First-principles data

amorphous SiO2 with 4.1 OH per nm², reaction O-H* + MoCl5 → O-MoCl4* + HCl at a full inhibitor layer of butanoic acid (bound by nPrCOOH + OH* → C4H7O2* + H2O; 3.4 per nm²), less one molecule per cell,, 1.45 nm² cell by optB88-vdW//r2SCAN+rVV10 (remark: not checked against measurements; an unconfirmed saddle; one patch of a glass that a learned potential made; the slab has a lower form) => ΔE_TS (vs. separated reactants) -0.38 eV, transition-state energy relative to the adsorbed state 0.94 eV, shift of the transition-state energy by the inhibitor, inhibited less uninhibited surface, each at its best site 0.24 eV